Crystal	Symmetry	Case	Method	Remark	Result
La16Al13	P-62m	-	r²SCAN	-	density ρ 5.21 g/cm^3; energy relative to the most stable decomposition products 5 meV/atom; atomization energy per atom 4.20 eV/atom; electronic density of states at the Fermi level N(EF) 0.71 per eV per atom
K2Ti2O5 (potassium dititanate)	C2/m	-	r²SCAN	-	mean atomic volume 15.6 A^3/atom
wolframite indium orthoniobate	-	-	r²SCAN	-	E_f(V_O) at the surface 3.67 eV
KPt2In2	I4/mmm	-	r2SCAN+rVV10	-	net spin moment 0.00 Bohr magnetons per atom
ZrIr	Cmcm	-	r²SCAN	-	formation energy per atom -0.97 eV/atom
Ca6Cu2Sn7	C2/m	-	r²SCAN	-	formation energy per atom -0.62 eV/atom
Sm2GeB2O8	Pbcn	-	r²SCAN	4f moments left out	net spin moment 0.00 Bohr magnetons per atom
CaAsP2	P-1	-	HSE	-	density ρ 3.47 g/cm^3; energy relative to the most stable decomposition products 39 meV/atom
Zr2Ni3Si4	Cmce	(131) surface, no spin	r²SCAN	-	electron work function 4.57 eV
YCoAl2	Cmcm	neutral V_Co	r²SCAN	-	vacancy-induced change in total magnetic moment 0.00 Bohr magnetons
Ga3SiCN3	Pm	-	HSE06+D3	-	formation energy per atom -0.61 eV/atom
Pb2P3O10	Cm	(11-1)-oriented surface	r²SCAN	-	specific surface energy 0.48 J m⁻²
AgHgBr3	P21/m	(20-1)-oriented surface	r2SCAN+D4	-	specific surface energy 0.19 J m⁻²
Fe3Ga2Si2	I4/mmm	-	r²SCAN	-	net spin moment 0.00 Bohr magnetons per atom
Zr4CN	Imma	-	r²SCAN	the magnetic order is undecided	net spin moment 0.07 Bohr magnetons per atom
Sr2PtTiO6	I4/m	H_i	the study of a defect (r2SCAN, against HSE06's band edges)	-	E_form (mid-gap Fermi level, growth conditions favoring the defect) 1.31 eV
SrMg2As2	P-3m1	-	r2SCAN, without spin-orbit coupling, over all directions	-	me* 0.39 mₑ
Ag2Te2Se	R-3m	-	r2SCAN+rVV10	-	mean atomic volume 25.8 A^3/atom
Li6Ni9(PO4)8	P-1	-	r2SCAN+U	-	bulk modulus K 112 GPa
pavonite (AgBi3S5)	-	-	the study of doping limits (r2SCAN+rVV10, against HSE06's band edges)	-	n-type doping limit below the conduction band minimum 0.42 eV; p-type dopability limit above the valence band edge 0.36 eV
AlZr4N3	P63/mmc	(10-10) surface	r2SCAN+rVV10	-	electron work function 3.16 eV
RuTa11N12	R32	-	r²SCAN	-	density ρ 14.55 g/cm^3; energy relative to the most stable decomposition products 114 meV/atom; atomization energy per atom 7.48 eV/atom; electronic density of states at the Fermi level N(EF) 0.10 per eV per atom
Hg3ZnS4	I-42m	-	r2SCAN+rVV10	-	formation energy per atom -0.39 eV/atom
Pd2Al5	P63/mmc	-	r²SCAN	-	density ρ 5.19 g/cm^3; energy relative to the most stable decomposition products 64 meV/atom; atomization energy per atom 4.25 eV/atom; electronic density of states at the Fermi level N(EF) 0.32 per eV per atom